DFT results

monoclinic Ni$_3$CuLi$_4$O$_8$ (space group C2/m, monoclinic) by r²SCAN+U shifted to the HSE06 gap → refractive index for 589 nm light polarised at an angle of 22° to the a-axis 2.41, RI at 589 nm (11° from the c axis) 2.82, index of refraction for b-polarized light (589 nm) 3.04
trigonal EuBr$_2$·6H$_2$O (space group P321, trigonal) by r²SCAN+rVV10 shifted to the HSE06 gap → real part of the refractive index at 589 nm with the electric field perpendicular to c 1.62, refractive index for 589 nm light polarised parallel to the c-axis 1.57
gibbsite Al(OH)3 (space group P21/c) by r²SCAN+rVV10 shifted to the HSE06 gap → index of refraction for b-polarized light (589 nm) 1.56, refractive index for 589 nm light polarised at an angle of 15° to the a-axis 1.57, RI at 589 nm (55° from the c axis) 1.59; vs experiment: refractive index = 1.577 (gibbsite, at 589.6 nm, two principal indices equal)
monoclinic UB$_2$O$_6$ (space group C2/c, monoclinic) by r²SCAN+rVV10 shifted to the HSE06 gap → a-axis refractive index at 589 nm 1.74, index of refraction for b-polarized light (589 nm) 1.78, refractive index along c* at a wavelength of 589 nm 1.84